We ran r2SCAN on B at the Σ5 (310)[001] symmetric tilt grain boundary in fcc Cu (1.24 solute atoms per nm²) (remark: this method missed its lab check) and found that its segregation energy from its most stable site in bulk Cu (negative if bound) (most stable site) is -1.65 eV.